Simulation summary

interface between SiO2 and Si(111), Si dangling bond (backed by three Si, a centre of the Pb family) near the interface, 0.9 Å into the Si from interface 2 | DFT-HSE06 (remark: one site in one model; this method failed its lab check) | Et − Ev (0/-1), a-SiO2: 4.59 eV | EC − Et (0/-1, a-SiO2): 2.88 eV
an O vacancy near the interface of SiO2 on 4H-SiC(1-100), 1.2 Å into the amorphous SiO2 from interface 2, at a site bonded to 2 Si | DFT-HSE06 (remark: one site in one model; a metastable level; the defect moves or rebonds away from this site; this method missed its lab check) | Et − Ev (-1/-2), a-SiO2: 4.86 eV | EC − Et (-1/-2, a-SiO2): 2.61 eV
H interstitial near the m-HfO2(001)/a-SiO2 interface, 1.5 Å into the amorphous SiO2 from interface 1, bonded to 1 O at charge +1, bonded to 1 Si at charge -1 | DFT-HSE06 (remark: one site in one model; a metastable level; the H stays a proton, with its electrons on the stack's own atoms; this method missed its lab check) | Et − Ev (0/-1), a-SiO2: 3.47 eV | EC − Et (0/-1, a-SiO2): 4.00 eV